Al₂AsSb (space group R3m, no. 160) by PBE → lattice parameter a 4.230 Å, c lattice constant 20.77 Å, density 3.879 g/cm^3, mean NN distance 2.542 Å, minimum first-shell coordination distance d_min of Al 2.488 Å, longest Al–neighbour distance in the first coordination sphere 2.689 Å
Ag₂InGaSe₄ (space group I4̄, no. 82) by PBEsol → lattice parameter a 5.988 Å, c lattice constant 11.53 Å, density 5.755 g/cm^3, mean NN distance 2.501 Å, minimum first-shell coordination distance d_min of Ga 2.438 Å, longest Ga–neighbour distance in the first coordination sphere 2.438 Å